Calculated properties

- Cu2SiSe3 (Cc): r2SCAN, on the structure from B3LYP electronic permittivity in r2SCAN 10.10
- Ti₃CSe (Cmcm): r²SCAN bulk modulus 154 GPa
- Li2CuSn2 (I41/amd): r2SCAN+rVV10 ratio of the second-greatest to the greatest of the three principal plasma energies 1, share of sunlight that a flat surface absorbs 42 %, transmittance of daylight through a film 10 nm thick 44 %, plasmonic quality −ε1/ε2 at 633 nm 0.00, reflectance at 633 nm 26 %, contrast of the reflectance between polarisations at 633 nm 4 points
- scheelite-type potassium tetraoxorhenate(VII): r²SCAN electronic permittivity by r2SCAN 2.72
- MnFeGa₂ (I4/mmm), (2 1 3)-oriented surface: r2SCAN+rVV10 work function 4.42 eV
- BiSbS₃ (Pnma): HSE06 with spin-orbit coupling, on the junction's k-mesh calculated band gap of the junction's crystal, with spin-orbit coupling 1.37 eV
- Mg₆NiTe₂ (P6̄2m): r2SCAN+rVV10 volume 22.0 Å³/atom
- TlY₅Te₅ (C2/m): r²SCAN free path beyond which half of the heat is carried at 300 K by the Boltzmann equation in r2SCAN 27.5 nm, share of the heat-carrying phonons' scattering that is by four-phonon collisions at 300 K by the Boltzmann equation in r2SCAN 11.6 %
- MgMnF₅ (C2/c): r2SCAN+U (remark: without LO-TO splitting) highest zone-center phonon frequency 670 cm-1
- Pr₂C₂H (P2₁/m): r²SCAN density 5.86 g/cm³, energy above competing phases 10 meV/atom, states at Fermi level 0.41 per eV per atom
- Ti₂W (P3̄m1): r2SCAN, with independent particles film's extinction coefficient k at 193 nm 2.42, film's refractive index n at 193 nm 0.80, thickness for an optical density of 3 at 193 nm 47 nm
- Pd₄SnSb₃ (Imm2): anisotropic Eliashberg theory in r2SCAN superconducting temperature by anisotropic Eliashberg theory in r2SCAN 0.6 K
- ThSiO4 (P21/c): r2SCAN+rVV10 bulk modulus 169 GPa
- CuIn₃Sb₂Te₂ (P4̄m2): r²SCAN volume 32.8 Å³/atom
- fluorite-type PtGa2 (Fm-3m): the Boltzmann equation for a metal (r2SCAN, scaled by Ziman's formula, with PBEsol's spin-orbit correction) phonon-limited resistivity at 77 K by Ziman's formula in r2SCAN, with any correction for spin-orbit coupling 2.40 μΩ cm
- RbPb₂Sn₂ (I4/mmm): r2SCAN+rVV10 net magnetic moment 0.00 μB/atom